Calculated properties

formula; space group; case; functional; remark; result
Cu₂GaAl₂; P3̄m1, No. 164; -; optB88-vdW; -; cell volume per atom 15.5 A^3/atom
Ti₃C₂Ga MAX phase; -; -; PBEsol+DMFT; -; "highest long-lived on-site d-electron moment in the paramagnetic (PM) phase 0.079 μB; largest instantaneous d-shell magnetic moment 1.528 μB; quasiparticle mass renormalisation 1.089"
2-MnP₄; P1̄, No. 2; ε_biax = +2% in the (010) plane, all other strains zero; DFT-PBEsol; without LO-TO splitting; top zone-centre optical mode 507 cm⁻¹
HfSc₃Ir₂; Fmm2, No. 42; lattice parameters set to HfSc₃Co₂ values; hybrid DFT (HSE06); -; calculated energy band gap 0.00 eV
beta-BiAsO₄; -; -; PET-OMAD-S (machine-learned potential); -; "elastic constant C44 40.42 GPa; ν_H 0.350; v_L (polycrystal) 5.024 km s⁻¹; v_t (polycrystal) 2.412 km s⁻¹; Θ_D (elastic) 345.7 K"
Be₂Ge₂P₃Sb; C2, No. 5; -; SCAN+rVV10; -; cell volume per atom 19.0 A^3/atom
orthorhombic LaTaO₄; -; -; hybrid DFT (HSE06); -; lowest zone-center optical phonon frequency (negative if imaginary) 57.11 cm⁻¹
Y₃AuCu₂; P4/mmm, No. 123; -; DFT-PBEsol; -; cell volume per atom 20.9 A^3/atom
SrAcGaO₄; I4mm, No. 107; lattice parameters set to SrAcAlO₄ values; DFT-PBEsol; -; static relative permittivity 19.8
Zr₂Si₃C₄Ge; I4̄m2, No. 119; -; DFT-PBEsol; -; lowest zone-center optical phonon frequency (negative if imaginary) 57.15 cm⁻¹
Heusler HfPd₂Sn; Fm3̄m, No. 225; biaxially strained by -0.8% in the (001) plane; DFT-PBEsol; without LO-TO splitting; top zone-centre optical mode 148 cm⁻¹
CsYW₂O₈; P3̄m1, No. 164; -; DFT (r2SCAN); -; calculated energy band gap 5.11 eV
Mg₃Zn₃S₅Se; P3m1, No. 156; -; PET-OMAD-S (machine-learned potential); -; K_0 62 GPa
Cd₄STe₃; R3m, No. 160; -; DFT-PBEsol; without LO-TO splitting; top zone-centre optical mode 264 cm⁻¹
ZnB₂GeO₆; R3̄, No. 148; -; AM05; -; cell volume per atom 8.8 A^3/atom
PdNiSb; F4̄3m, No. 216; -; MACE-MPA-0 (machine-learned potential); -; "elastic constant C11 133.4 GPa; elastic constant C12 100.5 GPa; elastic constant C44 -6.28 GPa"
Au2AgSn; I-4m2; -; DFT-PBEsol; -; "(ρλ)_avg over directions 13.62 10⁻¹⁶ Ω m²; ρ_0λ within the basal plane 11.65 10⁻¹⁶ Ω m²; ρλ along the c-axis 20.59 10⁻¹⁶ Ω m²; ν_H 0.425; v_L (polycrystal) 3.199 km s⁻¹; v_t (polycrystal) 1.152 km s⁻¹"
In₄AsSb₃; R3m, No. 160; -; MS-PBEl; -; electronic density of states near the Fermi level (within about 0.2 eV) 0.040 states/eV per atom
CaCuF₆; R3̄, No. 148; biaxially strained by -0.8% in the (0001) plane; SevenNet-l3i5 (machine-learned potential); -; cell volume per atom 13.9 A^3/atom
Al₅PAsSb₃; Imm2, No. 44; at 1 GPa; MS0; -; cell volume per atom 26.0 A^3/atom
Mg₂CdHgS₂Se₂; Pmm2, No. 25; -; r²SCAN+D3(BJ); -; static relative permittivity 9.7
PbGe; Cm; at 3 GPa; LAK; -; electronic density of states near the Fermi level (within about 0.2 eV) 0.162 states/eV per atom
Ga₄PAsSb₂; Pmm2, No. 25; under uniaxial strain of +1.5% in the [010] direction, other dimensions fixed; hybrid DFT (HSE06); without LO-TO splitting; top zone-centre optical mode 326 cm⁻¹
BaSrCa₃Te₅; Cm, No. 8; -; DFT-PBEsol; -; static relative permittivity 12.8